* Si dangling bond (backed by two Si and one Ge) with added F near the interface of HfO2/SiO2 on Si0.75Ge0.25(001) strained to Si, 0.5 Å into the Si0.75Ge0.25 from interface 1, the upper (001) face of Si0.75Ge0.25 against SiO2: hybrid DFT (HSE06) (remark: one site in one model; the site was built around H, so may be tight; a lower structure may be missing; not checked against measurements) binding energy (positive if bound) relative to interstitial F 6.5 Å into the Si0.75Ge0.25 (Fermi level at the VBM of Si0.75Ge0.25) 2.64 eV, binding energy (positive if bound) relative to interstitial F 6.5 Å into the Si0.75Ge0.25 (Fermi level at mid-gap of Si0.75Ge0.25) 3.09 eV, binding energy (positive if bound) relative to interstitial F 6.5 Å into the Si0.75Ge0.25 (Fermi level at the CBM of Si0.75Ge0.25) 2.64 eV